ωB97M-V//ωB97X-D3(BJ) (ωB97X-V for some structures) run on the product complex of the gas-phase ligand exchange WOF4 + In(CH3)3 → WO(CH3)F3 + In(CH3)2F, singlet (remark: not checked against measurements) finished: 298 K enthalpy referenced to the isolated reactants = -125.9 kJ mol⁻¹
HSE06 run on a Si vacancy near the interface of HfO2/SiO2 on Si(110), 2.8 Å into the Si from interface 1, the upper (110) face of Si against SiO2, at a site bonded to 4 Si (remark: one site in one model) finished: net spin moment, q = -2 = 0.00 Bohr magnetons, shortest distance between Si atoms on opposite sides of the vacancy, charge state -2 = 2.55 angstrom
CCSD(T)//ωB97X-D3(BJ) run on gaseous V(SiH3)3, name: tris(silyl)vanadium (remark: not checked against measurements) finished: adiabatic electron affinity (anion optimises to a rearranged structure) = 2.53 eV, VDE of the rearranged anion = 3.30 eV
HSE06 run on complex of one oxygen vacancy and 2 hydrogen atoms near the interface of amorphous SiO₂ with the β-Ga₂O₃(-201) substrate, 1.0 Å into the β-Ga2O3 from interface 1 (remark: one site in one model; a metastable level; the passivant doesn't stay bonded at the defect; the defect moves or rebonds away from this site; its depth differs with its charge; this method missed its lab check) finished: (+3/+2) charge transition level above the VBM of β-Ga₂O₃ = 1.55 eV
DD-PBE0 on HSE06 geometries run on h-boron nitride, aluminum-boron pair (Al_B–B_N), at the measured lattice, charge +3, spin 1/2, about Cs symmetry, nucleus: Al with 3 N at 1.98 to 1.99 Å and 1 B at 2.13 Å, part of the defect, 2.13 Å from the atom with the most spin finished: ²⁷Al quadrupolar coupling constant = 10.8 MHz, Voronoi spin population of the atom = 0.111 electrons
ωB97M-V/SMD//B3LYP-D4 run on the aqueous cleavage of the Si-Si bond of SiF3-SiH2OH (a cluster model of silicon) by OH⁻, 3 further explicit waters, etchant at 1 mol/L, associative path (remark: this method missed its lab check; the change with temperature is unreliable) finished: ΔG‡(80 °C, largest rise from reactants or any earlier minimum) = 96.4 kJ mol⁻¹, log10 k (Eyring, per bond, k in s⁻¹, 80 °C, 1 M etchant) = -1.4
r2SCAN run on amorphous In-Zn oxide (In:Zn = 1:3), O atom (bonded to 2 In and 2 Zn at 1.95 to 2.31 Å), defect-free, quenched sample 7 (remark: such values missed their lab check; a learned potential made the glass) finished: nuclear quadrupole coupling constant C_Q of ¹⁷O = 1.75 MHz, electric-field-gradient (EFG) asymmetry η = 0.45
r2SCAN run on hexagonal wurtzite CdSe (P6₃mc) containing 4.9×10²⁰ Al per cm³ on Cd sites, 2.78% of them, periodic array of neutral dopants, at the undoped r2SCAN+rVV10 lattice, no spin-orbit coupling (remark: not checked against measurements) finished: EF − EC (rigid-band approximation, undoped host at the same electron concentration) = 1.096 eV, density of states at the Fermi energy for a rigid-band model of the pristine host with equal electron density = 1.1e+21 per eV per cm³
rev-vdW-DF2 run on hydroxylated α-Al2O3(1-102), with 4.1 terminal OH and 4.1 bridging OH per nm², band of the bend of OH bonded to Al (the lower in wavenumber of 2 such; one mode per cell) at the reacting site after the step O-H* + HfCl4 → O-HfCl3* + HCl, 1.2 nm² cell (remark: not checked against measurements; the product may have lower forms) finished: absolute IR intensity A per cell (E-field perpendicular to the surface) = 2.0 km/mol
r2SCAN+rVV10 on rev-vdW-DF2 geometries run on bare tetragonal SrTiO3(001), TiO2-ended, ordered monolayer of the phosphonic acid C10H6F17O3P (R-PO(OH)2 → RPO3H* + H*, R = 1H,1H,2H,2H-perfluorodecyl, H* on a surface anion) (remark: not checked against measurements; a small difference, which magnifies errors) finished: reaction energy per additional molecule as coverage goes from 1.65 to 2.20 nm⁻² (negative if favourable) = -3.3 eV, reaction energy per additional molecule as coverage goes from 2.20 to 3.30 nm⁻² (negative if favourable) = -4.6 eV
rev-vdW-DF2 run on reaction NiCp(NO)* → Ni(NO)* + (Cp)* on Al-terminated NiAl(100) (remark: this method missed its lab check; it probably has a faster way to split; no saddle, and the path may rise further) finished: highest energy on the proposed pathway, relative to the vapour-phase reactant = -3.54 eV
HSE06-D3(BJ)//r2SCAN+rVV10 run on CuCl(110) surface, reaction Cu(PMe3)* + Cl* → Cu vacancy + CuCl(PMe3)(g) at a top Cu atom (originally bonded to 3 Cl), 1.60 nm² cell (remark: not checked against measurements; the whole slab distorted, so it may not be the real surface) finished: ΔE_des of the etch product = 2.16 eV
HSE06 run on beta-gallium sesquioxide [C2/m], osmium at the gallium position (Os_Ga), charge +2, spin 3/2, on the Ga site with 6 O at a mean 2.00 Å, about Cs symmetry, nucleus: O with 2 Ga at 1.89 Å and 1 Os at 1.94 Å, 1.94 Å from the atom with the most spin finished: principal component of A(¹⁷O) with the smallest absolute value = -1.29 MHz, ¹⁷O A-tensor eigenvalue of intermediate magnitude = 4.38 MHz, principal component of A(¹⁷O) with the largest absolute value = -13.7 MHz, core-polarisation term of the isotropic ¹⁷O HFCC = 5.73 MHz
HSE06 run on elemental silicon-I, gold-sodium pair (Au_Si–Naᵢ), charge +1, spin 1/2, about Cs symmetry, nucleus: Si with 4 Si at 2.35 to 2.36 Å, 3.77 Å from the atom with the most spin, mean of 2 alike (remark: the ground state is unsure) finished: Voronoi spin population of the atom = 0.032 electrons, atomic s spin population ρs (PAW sphere) = 0.002 electrons, p-orbital spin population in the atom's PAW sphere = 0.013 electrons, integrated d spin density inside the atomic PAW sphere = 0.001 electrons
r2SCAN run on Al substituting for Cu at the Σ5 (310)[001] symmetric tilt grain boundary in θ-CuAl2, 1.1 solute atoms per nm² (remark: may include another fault beside the boundary; the solute's site lies off the boundary plane) finished: shortest Al-Cu contact = 2.32 angstrom, shortest Al–Al interatomic distance = 2.56 angstrom, Bader charge on the aluminum solute = 0.64 e, solute-induced expansion normal to the boundary (relative to the clean boundary) = 0.05 angstrom
r2SCAN run on N on Si's site near the interface of pseudomorphic Si0.75Ge0.25 on Si(001), 7.9 Å into the Si0.75Ge0.25 from interface 1, at a site bonded to 1 Ge + 3 Si (remark: one site in one model; one charge is only metastable; the same calculation in HSE06 missed its lab check) finished: +1/0 CTL relative to the Si₀.₇₅Ge₀.₂₅ VBM = -0.11 eV
LDA run on wurtzite AlN:O with 6.25% anion-site substitution and 2.08% of cation sites vacant for charge compensation, (0001) film at -2% biaxial strain, Al47N45O3 cell, uniform polarization reversal through the layered hexagonal structure (remark: not checked against measurements) finished: ferroelectric switching barrier = 537.8 meV per formula unit, energy difference between the reversed and initial states at fixed dopant positions = 0.0 meV per formula unit
r2SCAN run on 4H-SiC [P63mc], Cl on C's site next to P on C's site, in its lowest form at each charge (remark: not checked against measurements) finished: lowest principal elastic dipole moment at charge 0 (positive sign: defect expands the lattice) = 34.0 eV, intermediate eigenvalue of the elastic dipole tensor in charge state 0 (positive for lattice expansion) = 34.4 eV, P1 in the 0 charge state (elastic dipole principal values ordered P1 ≥ P2 ≥ P3, positive for dilatation of the crystal) = 43.1 eV
LAK on r2SCAN geometries run on amorphous Ga-Zn oxide (Ga:Zn = 2:1), O atom (bonded to 3 Ga; 1.65 Å from the defect) at interstitial H (charge -1; as a hydroxyl; nearest metals Ga at 2.2 Å, Ga at 2.2 Å, Zn at 2.4 Å, Ga at 2.9 Å and Ga at 3.1 Å) (remark: such values missed their lab check; a learned potential made the glass; metals trap two of the electrons) finished: nuclear quadrupole coupling constant C_Q of ¹⁷O = 4.10 MHz
G0W0@ωB97X-D3(BJ)//ωB97X-D3(BJ) run on gaseous As(OEt)2, name: diethoxoarsenic (remark: not checked against measurements) finished: EB of occupied level 13 (numbered from the HOMO, degenerate levels grouped) = 14.5 eV, EB of occupied level 14 (numbered from the HOMO, degenerate levels grouped) = 14.6 eV, EB of occupied level 15 (numbered from the HOMO, degenerate levels grouped) = 15.9 eV, EB of occupied level 16 (numbered from the HOMO, degenerate levels grouped) = 16.5 eV, EB of occupied level 17 (numbered from the HOMO, degenerate levels grouped) = 16.6 eV, EB of occupied level 18 (numbered from the HOMO, degenerate levels grouped) = 18.7 eV
PBEsol ΔSCF on r2SCAN+rVV10 geometries run on (111)-oriented TiN with one NH on every N site of the next growth layer, Cl atom (bonded to B; accepting 2 H bonds from N; one of 3 alike) of intact adsorbed BCl3, coverage 1.08 per nm² (remark: not checked against measurements; an idealized termination) finished: BE(Cl 2p3/2) + Φ(adsorbate-free surface) − BE(Cl 2p3/2, Cl bonded to B in BCl₃ gas) = -5.21 eV
rev-vdW-DF2 run on the reaction Al(N(CH3)2)(acac)* → Al(N(CH3)2)* + acac* on Al-terminated Ni2Al3(10-11), acac: acetylacetonate (remark: this method puts whole depositions too far uphill) finished: reaction energy with each species adsorbed separately = 0.27 eV
rev-vdW-DF2 on r2SCAN+rVV10 geometries run on La₂Si₂O₇ (amorphous), reaction Si-O + H2 → Si-H + H-O of one molecule with one Si-O bond, at one 1.61 Å bond picked as typical, with the attacked Si bonded to 4 O, and the leaving O to 1 Si and 2 La at angles of 95° and 139° to the bond (remark: barely checked against measurements; a learned potential made the glass; other bonds change too; probably about 0.2 eV too low, to judge by coupled cluster on molecules; the search is unsure in glasses with a metal; includes the molecule's move from another atom, where it may react more easily; the attacked bond doesn't fully break) finished: energy barrier relative to the most stable pre-reaction complex at the bond = 2.20 eV
G0W0@ωB97X-D3(BJ)//ωB97X-D3(BJ) run on gaseous NClBr2, name: dibromochloroamine (remark: not checked against measurements) finished: EB of occupied level 10 (numbered from the HOMO, degenerate levels grouped) = 21.8 eV, EB of occupied level 11 (numbered from the HOMO, degenerate levels grouped) = 25.2 eV, EB of occupied level 12 (numbered from the HOMO, degenerate levels grouped) = 25.8 eV, EB of occupied level 13 (numbered from the HOMO, degenerate levels grouped) = 30.0 eV
rev-vdW-DF2 run on NH₃* → NH₂* + H* on Ru(10-15) with 1.2 chd per nm², 1.69 nm² cell, chd: 1,3-cyclohexadiene (remark: this method missed its lab check on clean surfaces' barriers) finished: reaction barrier measured from the adsorbed reactant = 0.91 eV, reverse activation barrier from the separately adsorbed products = 1.57 eV
r2SCAN run on amorphous In-Ga-Zn-O (In:Ga:Zn = 3:1:1), In atom (with a share of the trapped electrons; neighbours O at 2.13, 2.13, 2.28 and 2.31 Å; nearest metal In at 2.91 Å; 1.91 Å from the defect) at an O vacancy with one H 3.4 Å away (charge -1; as H on metal; the missing O was bonded to 2 In, 1 Ga and 1 Zn; the metals nearest to the vacant site are In at 1.9 Å, In at 1.9 Å, In at 2.5 Å, Zn at 2.5 Å and Ga at 3.3 Å) (remark: such values missed their lab check, which had only other elements; a learned potential made the glass; metals trap two of the electrons, and in HSE06 such forms are almost never as stable as charge +1) finished: ¹¹⁵In quadrupolar coupling constant C_Q = -317 MHz, electric-field-gradient (EFG) asymmetry η = 0.55
r2SCAN+rVV10 with HSE06 band edges run on stibnite Sb2S3 [Pnma], Ta on Sb's site, on the 4c site with 5 S neighbours at a mean 2.70 Å (remark: a lower state may be missing; such peaks were too low in GaN) finished: emission peak energy for radiative hole capture in charge state +1 = 1.06 eV
transition-state theory with Eckart tunneling on PW6B95-D3(BJ)//ωB97X-D3(BJ) run on homogeneous gas-phase protolytic reaction between BCl₃ and CH₃SH producing BCl₂SCH₃ and HCl (remark: the same calculation in ωB97M-V missed its lab check on rates) finished: common logarithm of the high-pressure limiting rate coefficient in cm³ molecule⁻¹ s⁻¹ at 100 °C = -22.9, common logarithm of the high-pressure limiting rate coefficient in cm³ molecule⁻¹ s⁻¹ at 200 °C = -21.0, common logarithm of the high-pressure limiting rate coefficient in cm³ molecule⁻¹ s⁻¹ at 300 °C = -19.8, common logarithm of the high-pressure limiting rate coefficient in cm³ molecule⁻¹ s⁻¹ at 400 °C = -18.8
ωB97M-V/C-PCM//B3LYP-D4 run on Si-Si bond cleavage in SiF₃-SiH₂PH₂ by OH⁻ in aqueous solution (P-doped Si cluster model), 3 further explicit waters, etchant at 1 mol/L, an alternative to the lowest path found, associative path (remark: this method missed its lab check; rough, as a constrained structure stands in for a saddle) finished: ΔG‡(25 °C, largest rise from reactants or any earlier minimum) = 63.6 kJ mol⁻¹
r2SCAN+rVV10 run on initially pristine α-MoO₃(010) with HCl adsorbed at 7.0 nm⁻², removal of one surface atom as H2O(g), 1.29 nm² cell (remark: not checked against measurements; a rebuilt layer, which a real surface needn't reach; an upper bound; the slab may be too thin) finished: E_rem, lowest value among the sites found, any ligands sourced from the surface = 0.97 eV
HSE06 run on baddeleyite-type hafnium(IV) oxide, tin-tungsten pair (Sn_Hf–W_Hf), charge -2, spin 1, about C1 symmetry, nucleus: Sn with 4 O at 2.16 to 2.47 Å, part of the defect, 3.25 Å from the atom with the most spin finished: Voronoi spin population of the atom = 0.003 electrons, atomic s spin population ρs (PAW sphere) = -0.001 electrons, p-orbital spin population in the atom's PAW sphere = 0.003 electrons
LAK on r2SCAN geometries run on amorphous In-Ga oxide (In:Ga = 1:5), O atom (bonded to 3 Ga; to 1 In and 3 Ga without the defect; 2.58 Å from the defect) at interstitial H (charge -1; as a hydroxyl; nearest metals Ga at 2.3 Å, Ga at 2.6 Å, In at 2.7 Å, Ga at 2.8 Å and Ga at 3.1 Å) (remark: such values missed their lab check; a learned potential made the glass; metals trap two of the electrons, and in HSE06 such forms are almost never as stable as charge +1) finished: nuclear quadrupole coupling constant C_Q of ¹⁷O = 4.63 MHz